| Formula | Method | Shortest adatom–C bond length at the global-minimum site [angstrom] | Vertical adatom height in the most favourable adsorption site, referenced to the clean surface's outermost atom [angstrom] | Bader charge in the most favourable adsorption site [e] | Adatom local spin magnetic moment, magnitude, by Hirshfeld analysis at the energetically most favorable site [μB] |
|---|---|---|---|---|---|
| single Fe adatom on clean TiC(100) | r2SCAN+rVV10 | 2.00 | 1.54 | 0.46 | 2.72 |
| adsorbed Ga monomer on graphene | r2SCAN+rVV10 | 2.59 | 2.15 | 0.63 | 0.00 |